When the vapor-phase ligand metathesis of AlF3 with AlI3 giving AlF2I and AlFI2 is calculated with collision-limit rate theory on r2SCAN-D4//ωB97X-D3(BJ) (remark: not checked against measurements; no saddle was found, and the real rate may be far lower; the pair may be trapped as a complex), the log10 of an upper limit on the rate constant (cm³ molecule⁻¹ s⁻¹) at 100 °C in the high-pressure limit is -9.6, the log10 of an upper limit on the rate constant (cm³ molecule⁻¹ s⁻¹) at 200 °C in the high-pressure limit is -9.6, the log10 of an upper limit on the rate constant (cm³ molecule⁻¹ s⁻¹) at 300 °C in the high-pressure limit is -9.5 and the log10 of an upper limit on the rate constant (cm³ molecule⁻¹ s⁻¹) at 400 °C in the high-pressure limit is -9.5. We ran collision-limit rate theory on r2SCAN-D4//ωB97X-D3(BJ) on the vapor-phase ligand metathesis of HfI4 with AlH3 giving HfHI3 and AlH2I (remark: not checked against measurements; no saddle was found, and the real rate may be far lower) and found that its log10 of an upper limit on the rate constant (cm³ molecule⁻¹ s⁻¹) at 100 °C in the high-pressure limit is -13.0, its log10 of an upper limit on the rate constant (cm³ molecule⁻¹ s⁻¹) at 200 °C in the high-pressure limit is -11.8, its log10 of an upper limit on the rate constant (cm³ molecule⁻¹ s⁻¹) at 300 °C in the high-pressure limit is -10.9 and its log10 of an upper limit on the rate constant (cm³ molecule⁻¹ s⁻¹) at 400 °C in the high-pressure limit is -10.3. When the gas-phase oxidative addition Ru(cymene) + SiH2Cl2 → Ru(SiH2Cl)(cymene)Cl (cymene: p-cymene) is calculated with collision theory for hard spheres 5 Å across (remark: not checked against measurements; no saddle was found, and the real rate may be far lower; needs a change of spin, so may be far slower; may be far slower at low pressure), the triplet-channel upper bound on log₁₀[k∞(100 °C)/(cm³ molecule⁻¹ s⁻¹)] is -9.6, the triplet-channel upper bound on log₁₀[k∞(200 °C)/(cm³ molecule⁻¹ s⁻¹)] is -9.5, the triplet-channel upper bound on log₁₀[k∞(300 °C)/(cm³ molecule⁻¹ s⁻¹)] is -9.5 and the triplet-channel upper bound on log₁₀[k∞(400 °C)/(cm³ molecule⁻¹ s⁻¹)] is -9.5. We ran collision theory for hard spheres 5 Å across on the gas-phase protolysis Al(CH3CH(CH3)O)(CH3)2 + HCl → Al(CH3)2Cl + CH3CH(CH3)OH (remark: not checked against measurements; no saddle was found, and the real rate may be far lower) and found that its log10 of an upper limit on the rate constant (cm³ molecule⁻¹ s⁻¹) at 100 °C in the high-pressure limit is -9.4, its log10 of an upper limit on the rate constant (cm³ molecule⁻¹ s⁻¹) at 200 °C in the high-pressure limit is -9.3, its log10 of an upper limit on the rate constant (cm³ molecule⁻¹ s⁻¹) at 300 °C in the high-pressure limit is -9.3 and its log10 of an upper limit on the rate constant (cm³ molecule⁻¹ s⁻¹) at 400 °C in the high-pressure limit is -9.2. We ran collision-limit rate theory on PBE0-D3(BJ)//ωB97X-D3(BJ) on the gas-phase ligand exchange ZrF4 + AlH3 → ZrHF3 + AlH2F (remark: not checked against measurements; no saddle was found, and the real rate may be far lower; the pair may be trapped as a complex) and found that its log10 of an upper limit on the rate constant (cm³ molecule⁻¹ s⁻¹) at 100 °C in the high-pressure limit is -13.1, its log10 of an upper limit on the rate constant (cm³ molecule⁻¹ s⁻¹) at 200 °C in the high-pressure limit is -12.0, its log10 of an upper limit on the rate constant (cm³ molecule⁻¹ s⁻¹) at 300 °C in the high-pressure limit is -11.3 and its log10 of an upper limit on the rate constant (cm³ molecule⁻¹ s⁻¹) at 400 °C in the high-pressure limit is -10.8. We ran collision-limit rate theory on ωB97M-V//ωB97X-D3(BJ) on the reaction ScBr3(g) + SiH2Cl2(g) → Sc(SiHCl2)Br2(g) + HBr(g) (remark: not checked against measurements; no saddle was found, and the real rate may be far lower) and found that its log10 of an upper limit on the rate constant (cm³ molecule⁻¹ s⁻¹) at 100 °C in the high-pressure limit is -30.9, its log10 of an upper limit on the rate constant (cm³ molecule⁻¹ s⁻¹) at 200 °C in the high-pressure limit is -26.4, its log10 of an upper limit on the rate constant (cm³ molecule⁻¹ s⁻¹) at 300 °C in the high-pressure limit is -23.5 and its log10 of an upper limit on the rate constant (cm³ molecule⁻¹ s⁻¹) at 400 °C in the high-pressure limit is -21.4. We ran collision theory for hard spheres 5 Å across on the insertion channel of the gas-phase SiF2 + MoOF4 reaction leading to MoO(SiF3)F3 (remark: not checked against measurements; no saddle was found, and the real rate may be far lower; may be far slower at low pressure; a second search found a slower path, over a saddle) and found that its log10 of an upper limit on the rate constant (cm³ molecule⁻¹ s⁻¹) at 100 °C in the high-pressure limit is -9.5, its log10 of an upper limit on the rate constant (cm³ molecule⁻¹ s⁻¹) at 200 °C in the high-pressure limit is -9.4, its log10 of an upper limit on the rate constant (cm³ molecule⁻¹ s⁻¹) at 300 °C in the high-pressure limit is -9.4 and its log10 of an upper limit on the rate constant (cm³ molecule⁻¹ s⁻¹) at 400 °C in the high-pressure limit is -9.4. We ran collision-limit rate theory on PW6B95-D3(BJ)//ωB97X-D3(BJ) on the vapor-phase ligand metathesis of HfCl4 with BH3 giving HfHCl3 and BH2Cl (remark: not checked against measurements; no saddle was found, and the real rate may be far lower) and found that its log10 of an upper limit on the rate constant (cm³ molecule⁻¹ s⁻¹) at 100 °C in the high-pressure limit is -21.7, its log10 of an upper limit on the rate constant (cm³ molecule⁻¹ s⁻¹) at 200 °C in the high-pressure limit is -18.7, its log10 of an upper limit on the rate constant (cm³ molecule⁻¹ s⁻¹) at 300 °C in the high-pressure limit is -16.8 and its log10 of an upper limit on the rate constant (cm³ molecule⁻¹ s⁻¹) at 400 °C in the high-pressure limit is -15.4. When the gas-phase protolysis Al(N(CH3)2)3 + HCOOH → Al(N(CH3)2)2(HCOO) + HN(CH3)2 is calculated with collision theory for hard spheres 5 Å across (remark: not checked against measurements; no saddle was found, and the real rate may be far lower), the log10 of an upper limit on the rate constant (cm³ molecule⁻¹ s⁻¹) at 100 °C in the high-pressure limit is -9.4, the log10 of an upper limit on the rate constant (cm³ molecule⁻¹ s⁻¹) at 200 °C in the high-pressure limit is -9.4, the log10 of an upper limit on the rate constant (cm³ molecule⁻¹ s⁻¹) at 300 °C in the high-pressure limit is -9.3 and the log10 of an upper limit on the rate constant (cm³ molecule⁻¹ s⁻¹) at 400 °C in the high-pressure limit is -9.3. We ran collision-limit rate theory on CCSD(T)//ωB97X-D3(BJ) on the vapor-phase ligand metathesis of TiCl4 with AlH(CH3)2 giving TiHCl3 and Al(CH3)2Cl (remark: not checked against measurements; no saddle was found, and the real rate may be far lower) and found that its log10 of an upper limit on the rate constant (cm³ molecule⁻¹ s⁻¹) at 100 °C in the high-pressure limit is -9.5, its log10 of an upper limit on the rate constant (cm³ molecule⁻¹ s⁻¹) at 200 °C in the high-pressure limit is -9.5, its log10 of an upper limit on the rate constant (cm³ molecule⁻¹ s⁻¹) at 300 °C in the high-pressure limit is -9.4 and its log10 of an upper limit on the rate constant (cm³ molecule⁻¹ s⁻¹) at 400 °C in the high-pressure limit is -9.4. When the gas-phase protolysis Al(CH3)2Cl + H2O2 → Al(CH3)2(OOH) + HCl is calculated with collision-limit rate theory on PBE0-D3(BJ)//ωB97X-D3(BJ) (remark: the same calculation in ωB97M-V missed its lab check on rates; no saddle was found, and the real rate may be far lower), the log10 of an upper limit on the rate constant (cm³ molecule⁻¹ s⁻¹) at 100 °C in the high-pressure limit is -14.0, the log10 of an upper limit on the rate constant (cm³ molecule⁻¹ s⁻¹) at 200 °C in the high-pressure limit is -13.2, the log10 of an upper limit on the rate constant (cm³ molecule⁻¹ s⁻¹) at 300 °C in the high-pressure limit is -12.7 and the log10 of an upper limit on the rate constant (cm³ molecule⁻¹ s⁻¹) at 400 °C in the high-pressure limit is -12.3. We ran collision-limit rate theory on r2SCAN-D4//ωB97X-D3(BJ) on the vapor-phase ligand metathesis of Al(CH3)2Cl with BH3 giving AlH(CH3)Cl and BH2CH3 (remark: not checked against measurements; no saddle was found, and the real rate may be far lower; the pair may be trapped as a complex) and found that its log10 of an upper limit on the rate constant (cm³ molecule⁻¹ s⁻¹) at 100 °C in the high-pressure limit is -9.2, its log10 of an upper limit on the rate constant (cm³ molecule⁻¹ s⁻¹) at 200 °C in the high-pressure limit is -9.2, its log10 of an upper limit on the rate constant (cm³ molecule⁻¹ s⁻¹) at 300 °C in the high-pressure limit is -9.1 and its log10 of an upper limit on the rate constant (cm³ molecule⁻¹ s⁻¹) at 400 °C in the high-pressure limit is -9.1. We ran collision theory for hard spheres 5 Å across on the gas-phase insertion TaCl5 + SiCl2 → Ta(SiCl3)Cl4 (remark: not checked against measurements; no saddle was found, and the real rate may be far lower; may be far slower at low pressure) and found that its log10 of an upper limit on the rate constant (cm³ molecule⁻¹ s⁻¹) at 100 °C in the high-pressure limit is -9.6, its log10 of an upper limit on the rate constant (cm³ molecule⁻¹ s⁻¹) at 200 °C in the high-pressure limit is -9.5, its log10 of an upper limit on the rate constant (cm³ molecule⁻¹ s⁻¹) at 300 °C in the high-pressure limit is -9.5 and its log10 of an upper limit on the rate constant (cm³ molecule⁻¹ s⁻¹) at 400 °C in the high-pressure limit is -9.5. When the gas-phase protolysis Al(CH3CH(CH3)O)(CH3)2 + N2H4 → Al(NH2NH)(CH3)2 + CH3CH(CH3)OH is calculated with collision-limit rate theory on CCSD(T)//ωB97X-D3(BJ) (remark: the same calculation in ωB97M-V missed its lab check on rates; no saddle was found, and the real rate may be far lower), the log10 of an upper limit on the rate constant (cm³ molecule⁻¹ s⁻¹) at 100 °C in the high-pressure limit is -15.6, the log10 of an upper limit on the rate constant (cm³ molecule⁻¹ s⁻¹) at 200 °C in the high-pressure limit is -14.1, the log10 of an upper limit on the rate constant (cm³ molecule⁻¹ s⁻¹) at 300 °C in the high-pressure limit is -13.1 and the log10 of an upper limit on the rate constant (cm³ molecule⁻¹ s⁻¹) at 400 °C in the high-pressure limit is -12.4. When the vapor-phase ligand metathesis of AlF3 with TiCl4 giving AlClF2 and TiCl3F is calculated with collision-limit rate theory on ωB97M-V//ωB97X-D3(BJ) (remark: not checked against measurements; no saddle was found, and the real rate may be far lower), the log10 of an upper limit on the rate constant (cm³ molecule⁻¹ s⁻¹) at 100 °C in the high-pressure limit is -9.5, the log10 of an upper limit on the rate constant (cm³ molecule⁻¹ s⁻¹) at 200 °C in the high-pressure limit is -9.5, the log10 of an upper limit on the rate constant (cm³ molecule⁻¹ s⁻¹) at 300 °C in the high-pressure limit is -9.5 and the log10 of an upper limit on the rate constant (cm³ molecule⁻¹ s⁻¹) at 400 °C in the high-pressure limit is -9.4. We ran collision theory for hard spheres 5 Å across on the gas-phase oxidative addition Ir(acac)(CO) + SiH2Cl2 → Ir(SiH2Cl)(acac)Cl(CO) (acac: acetylacetonate) (remark: not checked against measurements; no saddle was found, and the real rate may be far lower; may be far slower at low pressure) and found that its log10 of an upper limit on the rate constant (cm³ molecule⁻¹ s⁻¹) at 100 °C in the high-pressure limit is -9.6, its log10 of an upper limit on the rate constant (cm³ molecule⁻¹ s⁻¹) at 200 °C in the high-pressure limit is -9.5, its log10 of an upper limit on the rate constant (cm³ molecule⁻¹ s⁻¹) at 300 °C in the high-pressure limit is -9.5 and its log10 of an upper limit on the rate constant (cm³ molecule⁻¹ s⁻¹) at 400 °C in the high-pressure limit is -9.5. We ran collision theory for hard spheres 5 Å across on the gas-phase ligand exchange Al(CH3CH(CH3)O)(CH3)2 + BH3 → AlH(CH3)2 + BH2OCH(CH3)2 (remark: not checked against measurements; no saddle was found, and the real rate may be far lower; the pair may be trapped as a complex) and found that its log10 of an upper limit on the rate constant (cm³ molecule⁻¹ s⁻¹) at 100 °C in the high-pressure limit is -9.2, its log10 of an upper limit on the rate constant (cm³ molecule⁻¹ s⁻¹) at 200 °C in the high-pressure limit is -9.2, its log10 of an upper limit on the rate constant (cm³ molecule⁻¹ s⁻¹) at 300 °C in the high-pressure limit is -9.1 and its log10 of an upper limit on the rate constant (cm³ molecule⁻¹ s⁻¹) at 400 °C in the high-pressure limit is -9.1. When the gas-phase reaction Ru(chd)(CO)2 + SiH(OSiH3)3 → RuH(Si(OSiH3)3)(chd)(CO)2 (second reactant: a molecular model of a hydride; surface modeled: silica; chd: 1,3-cyclohexadiene) is calculated with collision theory for hard spheres 5 Å across (remark: not checked against measurements; no saddle was found, and the real rate may be far lower), the log10 of an upper limit on the rate constant (cm³ molecule⁻¹ s⁻¹) at 100 °C in the high-pressure limit is -9.7, the log10 of an upper limit on the rate constant (cm³ molecule⁻¹ s⁻¹) at 200 °C in the high-pressure limit is -9.6, the log10 of an upper limit on the rate constant (cm³ molecule⁻¹ s⁻¹) at 300 °C in the high-pressure limit is -9.6 and the log10 of an upper limit on the rate constant (cm³ molecule⁻¹ s⁻¹) at 400 °C in the high-pressure limit is -9.5. We ran collision-limit rate theory on ωB97M-V//ωB97X-D3(BJ) on the gas-phase ligand exchange Sc(MeCp)3 + AlH3 → ScH(MeCp)2 + AlH2(MeCp) (remark: not checked against measurements; no saddle was found, and the real rate may be far lower; the pair may be trapped as a complex) and found that its log10 of an upper limit on the rate constant (cm³ molecule⁻¹ s⁻¹) at 100 °C in the high-pressure limit is -9.6, its log10 of an upper limit on the rate constant (cm³ molecule⁻¹ s⁻¹) at 200 °C in the high-pressure limit is -9.4, its log10 of an upper limit on the rate constant (cm³ molecule⁻¹ s⁻¹) at 300 °C in the high-pressure limit is -9.3 and its log10 of an upper limit on the rate constant (cm³ molecule⁻¹ s⁻¹) at 400 °C in the high-pressure limit is -9.3. We ran collision-limit rate theory on PBE0-D3(BJ)//ωB97X-D3(BJ) on the gas-phase ligand exchange Co(CH2CHCH2)(CO)3 + Al(CH3)2Cl → CoCl(CO)3 + Al(CH2CHCH2)(CH3)2 (remark: not checked against measurements; no saddle was found, and the real rate may be far lower; needs a change of spin, so may be far slower) and found that its triplet-channel upper bound on log₁₀[k∞(100 °C)/(cm³ molecule⁻¹ s⁻¹)] is -19.8, its triplet-channel upper bound on log₁₀[k∞(200 °C)/(cm³ molecule⁻¹ s⁻¹)] is -17.1, its triplet-channel upper bound on log₁₀[k∞(300 °C)/(cm³ molecule⁻¹ s⁻¹)] is -15.4 and its triplet-channel upper bound on log₁₀[k∞(400 °C)/(cm³ molecule⁻¹ s⁻¹)] is -14.1. We ran collision-limit rate theory on PW6B95-D3(BJ)//ωB97X-D3(BJ) on the gas-phase ligand exchange TaF5 + TiCl4 → TaClF4 + TiCl3F (remark: not checked against measurements; no saddle was found, and the real rate may be far lower) and found that its log10 of an upper limit on the rate constant (cm³ molecule⁻¹ s⁻¹) at 100 °C in the high-pressure limit is -10.0, its log10 of an upper limit on the rate constant (cm³ molecule⁻¹ s⁻¹) at 200 °C in the high-pressure limit is -9.8, its log10 of an upper limit on the rate constant (cm³ molecule⁻¹ s⁻¹) at 300 °C in the high-pressure limit is -9.7 and its log10 of an upper limit on the rate constant (cm³ molecule⁻¹ s⁻¹) at 400 °C in the high-pressure limit is -9.7. When the gas-phase protolysis Ni(acac)2 + N2H4 → Ni(NH2NH)(acac) + Hacac (Hacac: acetylacetone (enol), acac: acetylacetonate) is calculated with collision-limit rate theory on ωB97M-V//ωB97X-D3(BJ) (ωB97X-V for some structures) (remark: this method missed its lab check on rates; no saddle was found, and the real rate may be far lower; a ground state's spin is unsure; needs a change of spin, so may be far slower), the triplet-channel upper bound on log₁₀[k∞(100 °C)/(cm³ molecule⁻¹ s⁻¹)] is -20.4, the triplet-channel upper bound on log₁₀[k∞(200 °C)/(cm³ molecule⁻¹ s⁻¹)] is -18.0, the triplet-channel upper bound on log₁₀[k∞(300 °C)/(cm³ molecule⁻¹ s⁻¹)] is -16.4 and the triplet-channel upper bound on log₁₀[k∞(400 °C)/(cm³ molecule⁻¹ s⁻¹)] is -15.3. When the BCl2 + HCl abstraction channel of the gas-phase H + BCl3 reaction is calculated with collision-limit rate theory on r2SCAN-D4//ωB97X-D3(BJ) (remark: no saddle was found, and the real rate may be far lower), the log10 of an upper limit on the rate constant (cm³ molecule⁻¹ s⁻¹) at 100 °C in the high-pressure limit is -14.4, the log10 of an upper limit on the rate constant (cm³ molecule⁻¹ s⁻¹) at 200 °C in the high-pressure limit is -12.7, the log10 of an upper limit on the rate constant (cm³ molecule⁻¹ s⁻¹) at 300 °C in the high-pressure limit is -11.7 and the log10 of an upper limit on the rate constant (cm³ molecule⁻¹ s⁻¹) at 400 °C in the high-pressure limit is -10.9. When the protonolysis reaction MoO2F2(g) + HCOOH(g) → MoO2(HCOO)F(g) + HF(g) is calculated with collision-limit rate theory on ωB97M-V//ωB97X-D3(BJ) (remark: this method missed its lab check on rates; no saddle was found, and the real rate may be far lower; a second search found a slower path, over a saddle), the log10 of an upper limit on the rate constant (cm³ molecule⁻¹ s⁻¹) at 100 °C in the high-pressure limit is -13.0, the log10 of an upper limit on the rate constant (cm³ molecule⁻¹ s⁻¹) at 200 °C in the high-pressure limit is -12.5, the log10 of an upper limit on the rate constant (cm³ molecule⁻¹ s⁻¹) at 300 °C in the high-pressure limit is -12.1 and the log10 of an upper limit on the rate constant (cm³ molecule⁻¹ s⁻¹) at 400 °C in the high-pressure limit is -11.8. We ran collision-limit rate theory on CCSD(T)//ωB97X-D3(BJ) on the vapor-phase ligand metathesis of MoO2Br2 with BH3 giving MoH(O)2Br and BH2Br (remark: not checked against measurements; no saddle was found, and the real rate may be far lower) and found that its log10 of an upper limit on the rate constant (cm³ molecule⁻¹ s⁻¹) at 100 °C in the high-pressure limit is -14.9, its log10 of an upper limit on the rate constant (cm³ molecule⁻¹ s⁻¹) at 200 °C in the high-pressure limit is -13.4, its log10 of an upper limit on the rate constant (cm³ molecule⁻¹ s⁻¹) at 300 °C in the high-pressure limit is -12.4 and its log10 of an upper limit on the rate constant (cm³ molecule⁻¹ s⁻¹) at 400 °C in the high-pressure limit is -11.7. When the insertion channel of the gas-phase SiH2 + InF3 reaction leading to In(SiH2F)F2 is calculated with collision theory for hard spheres 5 Å across (remark: not checked against measurements; no saddle was found, and the real rate may be far lower; may be far slower at low pressure), the log10 of an upper limit on the rate constant (cm³ molecule⁻¹ s⁻¹) at 100 °C in the high-pressure limit is -9.4, the log10 of an upper limit on the rate constant (cm³ molecule⁻¹ s⁻¹) at 200 °C in the high-pressure limit is -9.3, the log10 of an upper limit on the rate constant (cm³ molecule⁻¹ s⁻¹) at 300 °C in the high-pressure limit is -9.3 and the log10 of an upper limit on the rate constant (cm³ molecule⁻¹ s⁻¹) at 400 °C in the high-pressure limit is -9.2. When the gas-phase ligand exchange TiBr4 + AlH3 → TiHBr3 + AlH2Br is calculated with collision-limit rate theory on PBE0-D3(BJ)//ωB97X-D3(BJ) (remark: not checked against measurements; no saddle was found, and the real rate may be far lower), the log10 of an upper limit on the rate constant (cm³ molecule⁻¹ s⁻¹) at 100 °C in the high-pressure limit is -10.0, the log10 of an upper limit on the rate constant (cm³ molecule⁻¹ s⁻¹) at 200 °C in the high-pressure limit is -9.6, the log10 of an upper limit on the rate constant (cm³ molecule⁻¹ s⁻¹) at 300 °C in the high-pressure limit is -9.5 and the log10 of an upper limit on the rate constant (cm³ molecule⁻¹ s⁻¹) at 400 °C in the high-pressure limit is -9.4. We ran collision-limit rate theory on r2SCAN-D4//ωB97X-D3(BJ) on the gas-phase ligand exchange TiF4 + BH3 → TiHF3 + BH2F (remark: not checked against measurements; no saddle was found, and the real rate may be far lower) and found that its log10 of an upper limit on the rate constant (cm³ molecule⁻¹ s⁻¹) at 100 °C in the high-pressure limit is -16.3, its log10 of an upper limit on the rate constant (cm³ molecule⁻¹ s⁻¹) at 200 °C in the high-pressure limit is -14.5, its log10 of an upper limit on the rate constant (cm³ molecule⁻¹ s⁻¹) at 300 °C in the high-pressure limit is -13.3 and its log10 of an upper limit on the rate constant (cm³ molecule⁻¹ s⁻¹) at 400 °C in the high-pressure limit is -12.5. We ran collision-limit rate theory on ωB97M-V//ωB97X-D3(BJ) on the gas-phase reaction Al(CH3CH(CH3)O)(CH3)2 + B(OH)(OSiH3)2 → Al(OB(OSiH3)2)(CH3)2 + CH3CH(CH3)OH (second reactant: a molecular model of boron's hydroxyl; surface modeled: silica) (remark: not checked against measurements; no saddle was found, and the real rate may be far lower; the pair has a much lower bound form, so the molecule may stay on the site instead; the new group bends back onto the metal, which a surface may not allow) and found that its log10 of an upper limit on the rate constant (cm³ molecule⁻¹ s⁻¹) at 100 °C in the high-pressure limit is -9.6, its log10 of an upper limit on the rate constant (cm³ molecule⁻¹ s⁻¹) at 200 °C in the high-pressure limit is -9.6, its log10 of an upper limit on the rate constant (cm³ molecule⁻¹ s⁻¹) at 300 °C in the high-pressure limit is -9.6 and its log10 of an upper limit on the rate constant (cm³ molecule⁻¹ s⁻¹) at 400 °C in the high-pressure limit is -9.6. When the gas-phase ligand exchange ScBr3 + SiH3N(CH3)2 → Sc(N(CH3)2)Br2 + SiH3Br is calculated with collision-limit rate theory on r2SCAN-D4//ωB97X-D3(BJ) (remark: not checked against measurements; no saddle was found, and the real rate may be far lower; the pair may be trapped as a complex), the log10 of an upper limit on the rate constant (cm³ molecule⁻¹ s⁻¹) at 100 °C in the high-pressure limit is -15.1, the log10 of an upper limit on the rate constant (cm³ molecule⁻¹ s⁻¹) at 200 °C in the high-pressure limit is -14.0, the log10 of an upper limit on the rate constant (cm³ molecule⁻¹ s⁻¹) at 300 °C in the high-pressure limit is -13.2 and the log10 of an upper limit on the rate constant (cm³ molecule⁻¹ s⁻¹) at 400 °C in the high-pressure limit is -12.7. We ran collision-limit rate theory on PW6B95-D3(BJ)//ωB97X-D3(BJ) on the protonolysis reaction ScBr3(g) + HCl(g) → ScBr2Cl(g) + HBr(g) (remark: the same calculation in ωB97M-V missed its lab check on rates; no saddle was found, and the real rate may be far lower) and found that its log10 of an upper limit on the rate constant (cm³ molecule⁻¹ s⁻¹) at 100 °C in the high-pressure limit is -9.6, its log10 of an upper limit on the rate constant (cm³ molecule⁻¹ s⁻¹) at 200 °C in the high-pressure limit is -9.5, its log10 of an upper limit on the rate constant (cm³ molecule⁻¹ s⁻¹) at 300 °C in the high-pressure limit is -9.5 and its log10 of an upper limit on the rate constant (cm³ molecule⁻¹ s⁻¹) at 400 °C in the high-pressure limit is -9.4. We ran collision-limit rate theory on PBE0-D3(BJ)//ωB97X-D3(BJ) on the gas-phase ligand exchange ScCl3 + Al(CH3)3 → Sc(CH3)Cl2 + Al(CH3)2Cl (remark: not checked against measurements; no saddle was found, and the real rate may be far lower; the pair may be trapped as a complex) and found that its log10 of an upper limit on the rate constant (cm³ molecule⁻¹ s⁻¹) at 100 °C in the high-pressure limit is -14.3, its log10 of an upper limit on the rate constant (cm³ molecule⁻¹ s⁻¹) at 200 °C in the high-pressure limit is -13.0, its log10 of an upper limit on the rate constant (cm³ molecule⁻¹ s⁻¹) at 300 °C in the high-pressure limit is -12.1 and its log10 of an upper limit on the rate constant (cm³ molecule⁻¹ s⁻¹) at 400 °C in the high-pressure limit is -11.4.